First-principles data

Au2Pd6Zr in P42/mnm | r2SCAN | optical absorption per unit volume of a small spherical particle in water between 400 and 700 nm 13 μm²/μm³ | optical absorption per unit volume of a small spherical particle in water between 700 and 1350 nm 5.2 μm²/μm³
Au8La3Sn3 in C2/m | r2SCAN | avg. Bader vol. (La) 22.1 Å³ | avg. Bader vol. (Au) 24.0 Å³ | avg. Bader vol. (Sn) 21.0 Å³
K2PS5 in P-1 | r2SCAN+rVV10 | E(VB) − E(VB−1) 0.11 eV
Cl6KOsRb in P312 | r2SCAN+rVV10 | average electron effective mass 25.00 m_0
C12H6Br2Cu2FeN8 in C2/c | r2SCAN+rVV10 | effective electron mass in the b direction 2.5 m_0 | conduction-band effective mass at 18° from [10−1] 3.7 m_0 | conduction-band effective mass at 19° from [101] 13 m_0
Sr6ON2F3 in C2/m | r2SCAN | second-order elastic constant C44 6.4 GPa | second-order elastic constant C55 28.3 GPa | second-order elastic constant C66 32.4 GPa | second-order elastic constant C15 -3.3 GPa | second-order elastic constant C25 -3.6 GPa | second-order elastic constant C35 -15.5 GPa
RbS4Sb2 in P-1 | r2SCAN+rVV10 | electron DOS mass mde 0.94 m_0 | 300 K effective density of conduction-band states NC 2.3e+19 cm^-3 | energy of the next conduction band above the lowest one 0.38 eV | hole effective mass mh* 1.2 m_0 | density of states effective mass of holes 1.5 m_0 | effective density of states for holes at T = 300 K 4.5e+19 cm^-3
Br4LaTl in C2/c | HSE06 | computed band-gap energy 4.7 eV